With BEEF-vdW, we obtain for the Hf5NbRu6(001) surface (Immm) (20.3 Å film) a mean density of states in a window of roughly ±0.2 eV centred on EF of 0.459 states/eV per atom.